Calculated properties

We ran r²SCAN on Li at infinite dilution in tetragonal LiSc$_{8}$In$_{23}$ (P4/mmm) and found that its heat of solution of the dopant is -0.80 eV, its heat of solution of the dopant at saturation is -0.13 eV, its change of volume by one atom of the dopant is -10.0 Å³ and its binding energy of the dopant with a vacancy is -0.03 eV.
We ran r2SCAN+rVV10 on V$_\text{In}^{×}$ in tetragonal In$_{4}$SbTe$_{3}$ (I4/mmm) and found that its change of the net moment by a vacancy is 0.00 μB.
When cubic BaZn (Pm$\bar{3}$m) is calculated with r²SCAN, the volume is 34.0 Å³/atom.
We ran r²SCAN on monoclinic Y$_{2}$ZrN$_{3}$ (C2/m) and found that its magnetic moment is 0.00 μB/atom.
We ran a fit to the RPA's screening (on r2SCAN's bands) on tetragonal ordered ZnSe$_{0.2}$S$_{0.8}$ (I$\bar{4}$m2) and found that its inverse range of the screening is 1.27 Å⁻¹.
We ran HSE on AgZn2InTe4 (I-4) (carriers: holes) and found that its hole mass in HSE06, in the lightest direction is 0.45 mₑ, its hole mass in HSE06, in the heaviest direction is 0.46 mₑ, its assured density-of-states mass of the holes in HSE06 is 0.65 mₑ, its complexity factor of the holes in HSE06 is 1.7, its assured complexity factor of the holes in HSE06 is 1.7 and its least vertical distance from the holes' band to the next, near its edge, in HSE06 is 0.01 eV.
We ran DD-r2SCANH with spin-orbit coupling on hexagonal Tl$_{3}$AsO$_{4}$ (P6$_{3}$) and found that its calculated band gap is 3.84 eV.
We ran r²SCAN on monoclinic BaPd$_{3}$Bi$_{2}$ (C2/m) and found that its shear modulus is 22 GPa and its Young's modulus is 60 GPa.
When Pd4AuB (C2/m) is calculated with r²SCAN, the formation energy is -0.24 eV/atom.
When Sr16HfGe15O48 (Fm-3m) is calculated with r2SCANh, the calculated band gap is 2.40 eV.
When ecandrewsite (ZnTiO$_{3}$) is calculated with HSE, the calculated least direct gap is 4.77 eV. Experimentally, it has a band gap of 3.1 eV.
We ran r²SCAN on cubic ThGe$_{3}$ (Pm$\bar{3}$m) and found that its calculated band gap is 0.00 eV.
When the (10$\bar{1}$0) face of hexagonal CoRh$_{3}$Al$_{10}$ (P6$_{3}$/mmc) (spin polarization neglected) is calculated with r²SCAN, the surface energy is 1.66 J/m2.
We ran r2SCAN+U on YbMnO3 (Pnma) and found that its formation energy is -2.82 eV/atom.
We ran r2SCAN+rVV10 on AgAlTe2 (I-42d) and found that its density is 5.36 g/cm³, its energy above competing phases is -32 meV/atom and its cohesive energy is 3.38 eV/atom.
We ran r2SCAN+rVV10 on the (01$\bar{1}$20) face of rhombohedral CdGa$_{4}$Sb$_{4}$Se (R3m) and found that its semilocal electron affinity is 4.26 eV and its semilocal ionisation energy is 4.72 eV.